{"formula": "Sc₄BiS₃", "sg": "I4/mmm", "case": "uniaxial [110] strain of +2%", "xc": "r2SCAN meta-GGA", "volume [Å³ per atom]": 20.5}
{"formula": "Sb2AsS2", "sg": "C2/m", "case": "+4.5% biaxial strain in the (100) plane, other dimensions held", "xc": "rVV10", "calculated Eg [eV]": 0.35}
{"formula": "Ba3C", "sg": "Cmme", "xc": "HSE06 hybrid DFT", "remark": "without LO-TO splitting", "maximum zone-center phonon frequency (no LO-TO splitting) [1/cm]": 368}
{"formula": "AuScO2", "sg": "R-3m", "case": "on the lattice of AgScO2", "xc": "HSE06 hybrid DFT", "calculated minimum direct band gap [eV]": 2.982, "harmonic average of the effective mass of holes over crystal directions [m_e]": 0.402, "G_Hill [GPa]": 52.45, "Young's modulus E in the Hill approximation [GPa]": 140.2, "C11 [GPa]": 218.9, "C12 [GPa]": 73.60}